## SrBaNBr (R-3m)
PBEsol results
elastic constant C33: 87.53 GPa
elastic constant C44: 24.86 GPa
Poisson's ratio (Hill average): 0.279
longitudinal speed of sound in a polycrystal: 3.914 km/s
transverse speed of sound in a polycrystal: 2.166 km/s
elastic Debye temperature: 243.0 K

## ReSTe (P-6m2)
rVV10 results
elastic constant C33: 54.65 GPa
elastic constant C44: 14.83 GPa
Poisson's ratio (Hill average): 0.336